Relaxed structures from a DFT study of atomic F adsorbed on Si-terminated TaSi2(10-12) precovered with 15.7 F per nm²

They can include metastable forms and reference structures, such as a clean host or a free molecule. Learned potentials proposed many of the starting structures, and made any amorphous part.

A slab (F25Si60Ta27), relaxed in rev-vdW-DF2 with the first 45 atoms held:
112
Lattice="14.3049 0 0 -4.6427 10.6756 0 0 0 22.5" pbc="T T F"
Si 10.787 1.638 6
Si 6.519 2.264 6.038
Si -0.298 5.197 6
Si 9.74 5.822 6.038
Si 2.923 8.755 6
Si -1.344 9.381 6.038
Si 13.721 0.529 6.488
Si 2.636 4.087 6.488
Si 5.857 7.646 6.488
Ta 8.317 0.564 6.88
Si 4.068 1.101 6.86
Ta 11.538 4.123 6.88
Si 7.289 4.66 6.86
Ta 0.454 7.681 6.88
Si 10.509 8.218 6.86
Ta 0.257 3.004 7.31
Ta 3.478 6.563 7.31
Ta 6.698 10.121 7.31
Ta 1.67 0.107 7.74
Ta 4.891 3.665 7.74
Ta 8.112 7.224 7.74
Si 9.069 3.049 7.759
Si -2.015 6.607 7.759
Si 1.205 10.166 7.759
Si 12.182 1.921 8.132
Si 1.098 5.48 8.132
Si 4.319 9.038 8.132
Si 6.761 2.045 8.581
Si 2.493 2.671 8.62
Si 9.981 5.604 8.581
Si 5.714 6.229 8.62
Si -1.103 9.162 8.581
Si 8.935 9.788 8.62
Si 9.695 0.936 9.069
Si -1.389 4.494 9.069
Si 1.831 8.053 9.069
Si 0.042 1.508 9.442
Si 3.263 5.067 9.442
Si 6.483 8.625 9.442
Ta 4.291 0.971 9.461
Ta 7.512 4.53 9.461
Ta 10.733 8.088 9.461
Ta 10.536 3.411 9.891
Ta -0.548 6.97 9.891
Ta 2.672 10.528 9.891
Ta 11.92 0.526 10.303
Si 5.034 3.438 10.337
Ta 0.849 4.104 10.337
Ta 4.079 7.65 10.315
Si -2.827 10.569 10.342
Si 8.272 7.014 10.359
Si 8.182 2.329 10.743
Si 11.398 5.908 10.731
Si 0.295 9.46 10.693
Si 2.76 2.478 11.171
Si 5.934 6.026 11.157
Si 9.159 9.573 11.19
Si 12.79 3.108 11.285
Si 1.707 6.663 11.264
Si 4.893 10.238 11.286
Si 8.914 4.917 11.608
Si -2.24 8.525 11.608
Si 5.699 1.375 11.675
Ta 6.723 8.489 11.917
Ta 0.314 1.341 11.988
Ta 3.561 4.914 11.957
Si 10.313 1.974 12.122
Si -0.808 5.502 12.133
Si 2.497 9.07 12.127
Ta 3.329 0.267 12.408
Ta 6.647 3.851 12.404
Ta 9.814 7.348 12.438
Ta -0.014 7.996 12.792
Ta 7.923 0.974 12.94
Ta 11.144 4.498 12.89
Si 12.354 0.75 12.969
Si 1.275 4.374 13.011
Si 4.489 8.014 13.094
Si 7.04 6.369 13.508
Si 0.945 10.242 13.499
F 0.86 2.816 13.638
F 3.9 6.447 13.605
F 7.223 9.91 13.643
Si 3.933 3.444 14.04
Si -3.867 10.503 14.021
F 3.449 1.82 14.11
F 10.007 8.845 14.098
F 8.643 6.709 14.199
Si 0.922 6.21 14.414
F -1.612 7.745 14.425
F -2.241 10.234 14.396
F 5.517 3.111 14.459
Si 8.061 3.742 14.52
F 9.609 4.379 14.558
Si -2.224 6.174 14.646
F 4.437 10.593 14.644
F 6.42 0.447 14.692
F 12.005 1.36 14.722
F 8.514 2.144 14.805
F 6.274 6.409 14.95
Si 12.059 3.109 15.002
Si 4.407 9.025 15.189
F -0.649 5.772 15.38
F 0.264 0.256 15.473
F 3.381 3.918 15.465
F -0.777 3.132 15.632
F 1.825 6.269 15.739
F 7.592 4.129 15.992
F 11.313 6.41 16.029
F 3.109 8.944 16.098
F 5.672 8.966 16.137
F 11.092 3.066 16.277

A slab (F25Si60Ta27), relaxed in rev-vdW-DF2 with the first 45 atoms held:
112
Lattice="14.3049 0 0 -4.6427 10.6756 0 0 0 22.5" pbc="T T F"
Si 10.787 1.638 6
Si 6.519 2.264 6.038
Si -0.298 5.197 6
Si 9.74 5.822 6.038
Si 2.923 8.755 6
Si -1.344 9.381 6.038
Si 13.721 0.529 6.488
Si 2.636 4.087 6.488
Si 5.857 7.646 6.488
Ta 8.317 0.564 6.88
Si 4.068 1.101 6.86
Ta 11.538 4.123 6.88
Si 7.289 4.66 6.86
Ta 0.454 7.681 6.88
Si 10.509 8.218 6.86
Ta 0.257 3.004 7.31
Ta 3.478 6.563 7.31
Ta 6.698 10.121 7.31
Ta 1.67 0.107 7.74
Ta 4.891 3.665 7.74
Ta 8.112 7.224 7.74
Si 9.069 3.049 7.759
Si -2.015 6.607 7.759
Si 1.205 10.166 7.759
Si 12.182 1.921 8.132
Si 1.098 5.48 8.132
Si 4.319 9.038 8.132
Si 6.761 2.045 8.581
Si 2.493 2.671 8.62
Si 9.981 5.604 8.581
Si 5.714 6.229 8.62
Si -1.103 9.162 8.581
Si 8.935 9.788 8.62
Si 9.695 0.936 9.069
Si -1.389 4.494 9.069
Si 1.831 8.053 9.069
Si 0.042 1.508 9.442
Si 3.263 5.067 9.442
Si 6.483 8.625 9.442
Ta 4.291 0.971 9.461
Ta 7.512 4.53 9.461
Ta 10.733 8.088 9.461
Ta 10.536 3.411 9.891
Ta -0.548 6.97 9.891
Ta 2.672 10.528 9.891
Ta 11.946 0.558 10.34
Si 5.049 3.466 10.346
Ta 0.85 4.103 10.328
Ta 4.07 7.651 10.317
Si -2.818 10.564 10.346
Si 8.269 7.006 10.361
Si 8.166 2.334 10.701
Si 11.401 5.92 10.696
Si 0.284 9.429 10.701
Si 2.744 2.477 11.162
Si 12.795 3.122 11.248
Si 5.961 6.046 11.189
Si 9.171 9.562 11.186
Si 1.7 6.647 11.262
Si 4.936 10.21 11.255
Si 5.686 1.404 11.623
Si 8.857 4.92 11.631
Si -2.192 8.508 11.614
Ta 0.314 1.336 11.977
Ta 3.567 4.942 11.962
Ta 6.75 8.478 11.979
Si -0.811 5.514 12.107
Si 2.412 9.04 12.147
Si 10.243 1.981 12.193
Ta 3.36 0.274 12.396
Ta 6.572 3.811 12.412
Ta 9.858 7.336 12.427
Ta 7.91 0.869 12.796
Ta 11.132 4.551 12.824
Ta -0.015 7.962 12.859
Si 12.307 0.855 13.007
Si 1.296 4.304 12.967
Si 4.483 8.105 13.155
F 0.879 2.77 13.639
Si 0.884 10.345 13.609
F 3.991 6.504 13.658
F 7.211 10 13.693
Si 8.516 3.097 14.026
Si 3.972 3.47 14.023
Si 7.218 6.989 14.016
Si -3.839 10.489 14.013
F 3.462 1.864 14.116
F 6.702 5.387 14.123
F 10.07 8.827 14.077
F 8.859 6.679 14.336
F 5.581 3.124 14.378
Si 0.892 6.074 14.379
F -2.215 10.24 14.392
Si 12.069 2.744 14.514
F 9.63 4.282 14.486
F -1.623 7.619 14.494
F 8.915 0.131 14.64
F 6.426 0.663 14.625
Si -2.209 6.027 14.68
F 0.61 9.139 14.782
Si 4.319 9.243 15.249
F -0.615 5.605 15.376
F 0.264 0.216 15.462
F 10.936 2.194 15.544
F -0.951 2.849 15.479
F 8.083 2.781 15.548
F 3.505 3.966 15.47
F 6.818 7.408 15.508
F 1.824 6.237 15.675
F 11.355 6.193 16.087
F 2.977 9.074 16.075
F 5.477 9.421 16.308

A slab (F25Si60Ta27), relaxed in rev-vdW-DF2 with the first 45 atoms held:
112
Lattice="14.3049 0 0 -4.6427 10.6756 0 0 0 22.5" pbc="T T F"
Si 10.787 1.638 6
Si 6.519 2.264 6.038
Si -0.298 5.197 6
Si 9.74 5.822 6.038
Si 2.923 8.755 6
Si -1.344 9.381 6.038
Si 13.721 0.529 6.488
Si 2.636 4.087 6.488
Si 5.857 7.646 6.488
Ta 8.317 0.564 6.88
Si 4.068 1.101 6.86
Ta 11.538 4.123 6.88
Si 7.289 4.66 6.86
Ta 0.454 7.681 6.88
Si 10.509 8.218 6.86
Ta 0.257 3.004 7.31
Ta 3.478 6.563 7.31
Ta 6.698 10.121 7.31
Ta 1.67 0.107 7.74
Ta 4.891 3.665 7.74
Ta 8.112 7.224 7.74
Si 9.069 3.049 7.759
Si -2.015 6.607 7.759
Si 1.205 10.166 7.759
Si 12.182 1.921 8.132
Si 1.098 5.48 8.132
Si 4.319 9.038 8.132
Si 6.761 2.045 8.581
Si 2.493 2.671 8.62
Si 9.981 5.604 8.581
Si 5.714 6.229 8.62
Si -1.103 9.162 8.581
Si 8.935 9.788 8.62
Si 9.695 0.936 9.069
Si -1.389 4.494 9.069
Si 1.831 8.053 9.069
Si 0.042 1.508 9.442
Si 3.263 5.067 9.442
Si 6.483 8.625 9.442
Ta 4.291 0.971 9.461
Ta 7.512 4.53 9.461
Ta 10.733 8.088 9.461
Ta 10.536 3.411 9.891
Ta -0.548 6.97 9.891
Ta 2.672 10.528 9.891
Ta 11.922 0.52 10.284
Si 5.012 3.444 10.345
Ta 0.852 4.096 10.305
Si 8.271 7.021 10.348
Ta 4.086 7.627 10.297
Si -2.827 10.567 10.358
Si 8.181 2.327 10.733
Si 11.35 5.892 10.718
Si 0.298 9.453 10.688
Si 2.751 2.495 11.219
Si 5.958 6.034 11.154
Si 1.73 6.649 11.201
Si 9.165 9.611 11.201
Si 12.801 3.084 11.25
Si 4.904 10.239 11.27
Si 8.92 4.941 11.613
Si 5.707 1.361 11.665
Si -2.237 8.506 11.659
Ta 6.74 8.511 11.912
Ta 0.326 1.385 11.989
Ta 3.547 4.961 12.005
Si 10.328 1.921 12.095
Si -0.868 5.461 12.111
Si 2.537 9.051 12.102
Ta 3.369 0.241 12.4
Ta 6.628 3.818 12.363
Ta 9.768 7.373 12.412
Ta 11.129 4.399 12.844
Ta 0.059 7.949 12.778
Ta 7.932 0.977 12.94
Si 1.155 4.503 12.947
Si 12.36 0.866 13.017
Si 4.527 8.09 13.09
Si 7.035 6.384 13.505
F 3.99 6.486 13.507
Si 0.992 10.19 13.47
F 0.815 2.94 13.609
F 7.221 9.998 13.621
F 3.897 1.743 14.095
F 9.917 8.987 14.147
Si -3.856 10.586 14.051
Si 4.922 3.119 14.221
Si -2.691 6.521 14.202
F 8.604 6.677 14.219
F 3.635 4.166 14.289
F -1.414 7.629 14.433
F -2.217 10.253 14.37
Si 7.968 3.734 14.504
F 9.578 4.264 14.466
Si 1.144 6.388 14.606
F 4.501 10.636 14.621
F 6.4 0.394 14.7
F 12.077 1.45 14.753
F 8.396 2.133 14.832
F 6.236 6.436 14.928
Si 12.104 3.252 15.035
Si 4.465 9.077 15.201
F 0.371 0.418 15.507
F 2.467 6.434 15.515
F -0.735 3.295 15.656
F 0.059 5.847 15.675
F 11.102 6.6 15.724
F 5.26 2.912 15.77
F 7.649 4.24 15.979
F 5.753 9.01 16.116
F 3.19 9.064 16.144
F 11.139 3.185 16.307

A slab (F25Si60Ta27), relaxed in rev-vdW-DF2 with the first 45 atoms held:
112
Lattice="14.3049 0 0 -4.6427 10.6756 0 0 0 22.5" pbc="T T F"
Si 10.787 1.638 6
Si 6.519 2.264 6.038
Si -0.298 5.197 6
Si 9.74 5.822 6.038
Si 2.923 8.755 6
Si -1.344 9.381 6.038
Si 13.721 0.529 6.488
Si 2.636 4.087 6.488
Si 5.857 7.646 6.488
Ta 8.317 0.564 6.88
Si 4.068 1.101 6.86
Ta 11.538 4.123 6.88
Si 7.289 4.66 6.86
Ta 0.454 7.681 6.88
Si 10.509 8.218 6.86
Ta 0.257 3.004 7.31
Ta 3.478 6.563 7.31
Ta 6.698 10.121 7.31
Ta 1.67 0.107 7.74
Ta 4.891 3.665 7.74
Ta 8.112 7.224 7.74
Si 9.069 3.049 7.759
Si -2.015 6.607 7.759
Si 1.205 10.166 7.759
Si 12.182 1.921 8.132
Si 1.098 5.48 8.132
Si 4.319 9.038 8.132
Si 6.761 2.045 8.581
Si 2.493 2.671 8.62
Si 9.981 5.604 8.581
Si 5.714 6.229 8.62
Si -1.103 9.162 8.581
Si 8.935 9.788 8.62
Si 9.695 0.936 9.069
Si -1.389 4.494 9.069
Si 1.831 8.053 9.069
Si 0.042 1.508 9.442
Si 3.263 5.067 9.442
Si 6.483 8.625 9.442
Ta 4.291 0.971 9.461
Ta 7.512 4.53 9.461
Ta 10.733 8.088 9.461
Ta 10.536 3.411 9.891
Ta -0.548 6.97 9.891
Ta 2.672 10.528 9.891
Ta 11.922 0.52 10.285
Si 5.027 3.435 10.338
Ta 0.85 4.087 10.296
Ta 4.09 7.646 10.295
Si 8.271 7.024 10.35
Si -2.831 10.556 10.356
Si 8.179 2.335 10.741
Si 11.35 5.894 10.722
Si 0.296 9.46 10.698
Si 2.754 2.481 11.187
Si 12.801 3.083 11.246
Si 5.943 6.034 11.159
Si 1.746 6.675 11.201
Si 9.163 9.609 11.197
Si 4.9 10.242 11.269
Si 8.916 4.936 11.617
Si 5.692 1.374 11.683
Si -2.236 8.499 11.67
Ta 6.736 8.517 11.913
Ta 0.323 1.382 11.983
Ta 3.557 4.93 11.973
Si 10.323 1.926 12.094
Si -0.851 5.441 12.108
Si 2.519 9.065 12.124
Ta 3.322 0.253 12.415
Ta 6.638 3.851 12.392
Ta 9.761 7.375 12.418
Ta 11.139 4.394 12.844
Ta 0.066 7.956 12.783
Ta 7.926 0.966 12.928
Si 1.219 4.492 12.915
Si 12.356 0.876 13.013
Si 4.516 8.06 13.09
Si 7.064 6.413 13.496
F 3.989 6.455 13.523
Si 0.941 10.227 13.491
F 0.81 2.959 13.611
F 7.211 10.011 13.618
Si -3.884 10.569 14.044
F 3.434 1.804 14.122
Si 3.917 3.429 14.061
F 9.846 8.987 14.146
Si -2.703 6.533 14.186
F 8.618 6.672 14.244
F -1.391 7.597 14.44
F -2.264 10.165 14.364
F 5.503 3.113 14.472
Si 8.053 3.737 14.513
F 9.63 4.296 14.532
F 4.525 10.629 14.592
F 6.418 0.407 14.693
Si 1.176 6.518 14.668
F 12.099 1.458 14.757
F 8.447 2.128 14.815
F 6.241 6.396 14.908
Si 12.138 3.256 15.035
Si 4.487 9.076 15.192
F 0.364 0.423 15.498
F 3.339 3.885 15.479
F 2.521 6.565 15.531
F -0.701 3.314 15.656
F 0.154 5.861 15.721
F 11.098 6.606 15.713
F 7.608 4.165 15.98
F 5.798 9.002 16.075
F 3.244 9.111 16.178
F 11.183 3.195 16.316

A slab (F24Si60Ta27), relaxed in rev-vdW-DF2 with the first 45 atoms held:
111
Lattice="14.3049 0 0 -4.6427 10.6756 0 0 0 22.5" pbc="T T F"
Si 10.787 1.638 6
Si 6.519 2.264 6.038
Si -0.298 5.197 6
Si 9.74 5.822 6.038
Si 2.923 8.755 6
Si -1.344 9.381 6.038
Si 13.721 0.529 6.488
Si 2.636 4.087 6.488
Si 5.857 7.646 6.488
Ta 8.317 0.564 6.88
Si 4.068 1.101 6.86
Ta 11.538 4.123 6.88
Si 7.289 4.66 6.86
Ta 0.454 7.681 6.88
Si 10.509 8.218 6.86
Ta 0.257 3.004 7.31
Ta 3.478 6.563 7.31
Ta 6.698 10.121 7.31
Ta 1.67 0.107 7.74
Ta 4.891 3.665 7.74
Ta 8.112 7.224 7.74
Si 9.069 3.049 7.759
Si -2.015 6.607 7.759
Si 1.205 10.166 7.759
Si 12.182 1.921 8.132
Si 1.098 5.48 8.132
Si 4.319 9.038 8.132
Si 6.761 2.045 8.581
Si 2.493 2.671 8.62
Si 9.981 5.604 8.581
Si 5.714 6.229 8.62
Si -1.103 9.162 8.581
Si 8.935 9.788 8.62
Si 9.695 0.936 9.069
Si -1.389 4.494 9.069
Si 1.831 8.053 9.069
Si 0.042 1.508 9.442
Si 3.263 5.067 9.442
Si 6.483 8.625 9.442
Ta 4.291 0.971 9.461
Ta 7.512 4.53 9.461
Ta 10.733 8.088 9.461
Ta 10.536 3.411 9.891
Ta -0.548 6.97 9.891
Ta 2.672 10.528 9.891
Ta 11.922 0.521 10.298
Si 5.035 3.437 10.343
Ta 0.851 4.103 10.338
Ta 4.077 7.625 10.278
Si -2.827 10.569 10.343
Si 8.277 7.013 10.362
Si 8.18 2.323 10.747
Si 11.4 5.907 10.733
Si 0.289 9.458 10.689
Si 2.761 2.478 11.172
Si 5.94 6.031 11.175
Si 9.172 9.574 11.19
Si 12.793 3.112 11.282
Si 1.701 6.653 11.256
Si 4.903 10.247 11.262
Si 8.916 4.916 11.609
Si -2.239 8.524 11.611
Si 5.695 1.376 11.682
Ta 6.735 8.507 11.938
Ta 0.317 1.344 11.988
Ta 3.564 4.923 11.959
Si 10.318 1.97 12.117
Si -0.804 5.504 12.135
Si 2.476 9.057 12.118
Ta 3.326 0.269 12.41
Ta 6.653 3.846 12.407
Ta 9.817 7.344 12.443
Ta -0.006 7.999 12.79
Ta 7.933 0.945 12.943
Ta 11.15 4.493 12.893
Si 4.439 7.976 12.93
Si 12.357 0.778 12.967
Si 1.279 4.384 13.02
Si 7.088 6.363 13.503
Si 0.94 10.247 13.509
F 0.863 2.823 13.638
F 3.876 6.472 13.611
F 7.244 9.922 13.625
Si 3.935 3.449 14.042
Si -3.864 10.504 14.022
F 3.436 1.832 14.118
F 10.007 8.848 14.102
F 8.679 6.686 14.223
Si 0.932 6.225 14.424
F -1.61 7.746 14.426
F -2.239 10.234 14.399
F 5.518 3.098 14.457
Si 8.066 3.719 14.522
F 9.616 4.352 14.558
Si -2.217 6.173 14.644
F 4.464 10.579 14.563
F 6.442 0.419 14.711
F 12.013 1.366 14.732
F 8.513 2.125 14.823
F 6.29 6.441 14.926
Si 12.071 3.113 15.011
Si 4.539 8.996 15.224
F -0.641 5.78 15.382
F 0.268 0.259 15.474
F 3.396 3.936 15.468
F -0.763 3.139 15.638
F 1.828 6.309 15.755
F 7.593 4.122 15.99
F 11.321 6.405 16.029
F 5.957 9.15 15.956
F 11.108 3.077 16.289
